Computed values

Sn3Ge3S2Se2Te2 (Cm) / optB88-vdW / energy of formation: -0.4 eV/atom
Pb2In2O5 (P4/mmm) / DFT (r2SCAN) (remark: without LO-TO splitting) / top optical phonon: 711 cm-1